First-principles data

formula	symmetry	case	theory	result
MnP-type PdGe	Pnma	(001) surface, 12.4 Å film	PBEsol	mean density of states in a window of roughly ±0.2 eV centred on E$_F$ 0.399 states/eV per atom
MnP	Pnma	-	PBE	mean density of states in a window of roughly ±0.2 eV centred on E$_F$ 1.039 states/eV per atom
tetragonal Au$_2$Ti	I4/mmm, No. 139	(0 0 1)-oriented surface, 16.9 Å thick film	WC	mean density of states in a window of roughly ±0.2 eV centred on E$_F$ 0.918 states/eV per atom; spin polarization near E$_F$ 17.68 %; largest single-site spin moment (m$_{max}$) 0.322 Bohr magnetons
YTi2Ga4	I4/mmm	(101) surface, 4.2 Å film	optB88-vdW	mean density of states in a window of roughly ±0.2 eV centred on E$_F$ 1.578 states/eV per atom
Ni2GeSi	Pmc21	(010) surface, 5.7 Å film	RPBE	mean density of states in a window of roughly ±0.2 eV centred on E$_F$ 0.662 states/eV per atom
Au	Fm-3m	-	revPBE	mean density of states in a window of roughly ±0.2 eV centred on E$_F$ 0.287 states/eV per atom; mean Fermi speed 13.64 10⁵ m/s
PtSn4	Ccce	(001) surface, 9.8 Å film	r²SCAN	mean density of states in a window of roughly ±0.2 eV centred on E$_F$ 0.530 states/eV per atom
orthorhombic platinum silicide	Pnma, No. 62	(0 0 1)-oriented surface, 6.0 Å thick film	PBE	mean density of states in a window of roughly ±0.2 eV centred on E$_F$ 0.538 states/eV per atom